DFT results

Calculations on Sb$_{2}$Se$_{3}$ (P2$_{1}$/m) with DFT-HSE06 yield a computed smallest direct gap of 0.635 eV. Experiment gives Sb2Se3 (Pnma) a smallest direct gap of 1.22 eV.

With DFT-PBEsol, we obtain for Cd$_{3}$Mg$_{2}$S$_{4}$Se (Imm2) a computed band gap of 1.58 eV.

With HSE06+D3, we obtain for AlH$_{2}$I$_{5}$ (P1) a density of 3.534 g/cm³, a mean distance to the nearest neighbour of 2.048 Å, a lattice constant a of 6.128 Å, a lattice constant b of 7.671 Å, a lattice constant c of 7.635 Å and a mean distance from the I site to its first shell of neighbours of 2.230 Å.

With HISS, we obtain for Ni3Pd (Pm-3m) (on the lattice of Ni3Fe) a density of states within about 0.2 eV of the Fermi level of 0.267 states/eV per atom, a spin polarisation near the Fermi level of -11.58 % and a largest spin moment on one atom of 0.947 μB.